{"compound": "Ti₂Ir₁₃Rh intermetallic", "space_group": "No. 38", "system": "distant dopant pair", "method": "OFR2", "N(E) within ~0.4 eV of EF [states/eV per atom]": 0.776}
{"compound": "BaCaSrFeO6", "space_group": "I-4", "method": "GGA-PBEsol", "volumetric mass density [g/cm3]": 5.036, "mean nearest-neighbour distance [Å]": 2.036, "average nearest-neighbor distance around Ba (CN = 12) [Å]": 2.946, "average nearest-neighbor distance around Ca (CN = 12) [Å]": 2.924}